HfO2(-111) (monoclinic, hydroxylated, terminal OH 2.3/nm², bridging OH 2.3/nm²), reaction O-H* + Ru(tmm)(CO)3 → O-Ru(CO)3(tmm·H)* (Ru(tmm)(CO)3 = tricarbonyl(trimethylenemethane)ruthenium), 1.31 nm² surface unit cell, gas-phase pressure of 10 Pa by transition-state theory on optB88-vdW//r2SCAN+rVV10 (remark: r2SCAN+rVV10 missed its lab check on sticking probabilities; a lower path may exist; includes a surface proton's move; the adsorbed and transition states count from slightly different forms of the surface; the product can fall back, so it assumes a further step that takes 1 s; the reference surface relaxed to a lower form; the surface rearranged as it relaxed; with estimated vibrations) → lg(r_net / s⁻¹) per site, competing pathways excluded, T = 150 °C -8.8, lg(r_net / s⁻¹) per site, competing pathways excluded, T = 250 °C -10.1, lg(r_net / s⁻¹) per site, competing pathways excluded, T = 350 °C -10.9, lg(r_net / s⁻¹) per site, competing pathways excluded, T = 450 °C -11.5